Simulation summary

formula	system	method	remark	result
polar o-phase (Pca21) ZrO2 (011) film with 8 layers of metal ions and vacuum on both sides	polar axis c, with 1 × (O²⁻ added on the positive face and O²⁻ taken off on the negative face) per 38 Å² cell	r2SCAN+rVV10	not checked against measurements; it may have no barrier to the lower form; only metastable	layer-resolved ECoN, cation layer 1 from the positive (P+) polar surface 4.3; layer-resolved ECoN, cation layer 2 from the positive (P+) polar surface 6.1; layer-resolved ECoN, cation layer 3 from the positive (P+) polar surface 7.1; layer-resolved ECoN, cation layer 4 from the positive (P+) polar surface 7.0; layer-resolved ECoN, cation layer 5 from the positive (P+) polar surface 6.9; layer-resolved ECoN, cation layer 6 from the positive (P+) polar surface 6.3
a free-standing (110) film of 8 cation layers cut from polar orthorhombic (Pca21) Hf0.5Zr0.5O2	polar axis c, Hf and Zr in alternate planes, with 1 × (O replaced by 2 Cl) on each face per 37 Å² cell	r2SCAN+rVV10	not checked against measurements	effective CN in cation plane 1, numbered from the surface inward and averaged over both faces 5.8; effective CN in cation plane 2, numbered from the surface inward and averaged over both faces 6.2; effective CN in cation plane 3, numbered from the surface inward and averaged over both faces 6.8; effective CN in cation plane 4, numbered from the surface inward and averaged over both faces 6.7
polar o-phase (Pca21) HfO2 (001) film with 5 layers of metal ions and vacuum on both sides	polar axis: c, adsorbates: none, face labels: as-cut polarization	r2SCAN+rVV10	not checked against measurements; the film left that phase as it relaxed, and what it became depends on the search	layer-resolved ECoN, cation layer 1 from the positive (P+) polar surface 4.8; layer-resolved ECoN, cation layer 2 from the positive (P+) polar surface 6.1; layer-resolved ECoN, cation layer 3 from the positive (P+) polar surface 6.2; layer-resolved ECoN, cation layer 4 from the positive (P+) polar surface 5.8; layer-resolved ECoN, cation layer 5 from the positive (P+) polar surface 4.8